First-principles data

r2SCAN meta-GGA run on orthorhombic W-Mo-Ir-Co compound WMoIr2Co4 (space group Amm2, No. 38), -1% biaxial strain in the (001) plane finished: net magnetization = 0.4 μB per atom
TASK run on tetragonal Ti-Co compound TiCo2 (space group I4_1/amd, No. 141) (remark: doubtful) finished: net magnetization = 0.4 μB per atom
WC run on trigonal iron cobalt germanide Fe2Co3Ge (space group P-3m1, No. 164) finished: net magnetization = 1.6 μB per atom
DFT (PBEsol) run on PtCo8 (space group I4/mmm) finished: net magnetization = 1.5 μB per atom
DFT (PBEsol) run on tetragonal HfZrCo2Au2Zn2 (space group P-4m2, No. 115) finished: net magnetization = 0.2 μB per atom
HSE06 hybrid DFT run on ZrCo5 (space group F-43m), -1.2% uniaxial strain along [111] finished: net magnetization = 1.3 μB per atom
LAK run on rhombohedral iron nickel silicide Fe3NiSi4 (space group R3, No. 146), at 2.5 GPa finished: net magnetization = 0.3 μB per atom
DFT (PBEsol) run on monoclinic RbGdSeS (space group P2/m, No. 10), on the lattice of CsGdSeS finished: net magnetization = 1.8 μB per atom
DFT (PBEsol) run on cubic manganese iron arsenide Mn2FeAs (space group F-43m, No. 216), -0.5% uniaxial strain along [111] finished: net magnetization = 0.8 μB per atom
HSE06 hybrid DFT run on orthorhombic magnesium manganese selenide Mg2MnSe3 (space group Imm2, No. 44), at 1 GPa finished: net magnetization = 0.8 μB per atom
DFT (PBEsol) run on orthorhombic Sc-Mn-Co compound Sc2MnCo3 (space group Cmmm, No. 65), on the lattice of Sc2MnRh3 finished: net magnetization = 0.8 μB per atom
HSE06 hybrid DFT run on rhombohedral calcium scandium iron oxide CaSc2FeO6 (space group R-3, No. 148) finished: net magnetization = 0.2 μB per atom
DFT-LDA run on PuCl3 (space group P63/mmc) finished: net magnetization = 1.2 μB per atom
MGGAC run on tetragonal Ag2CoSiTe4 (space group I-4, No. 82) (remark: not the ground state) finished: net magnetization = 0.4 μB per atom
rVV10 run on orthorhombic Cr2OTeBr2 (space group Pmmn, No. 59), at 1 GPa finished: net magnetization = 1.0 μB per atom
DFT-LDA run on orthorhombic titanium hafnium vanadium oxide TiHf2VO8 (space group C222, No. 21) finished: net magnetization = 0.1 μB per atom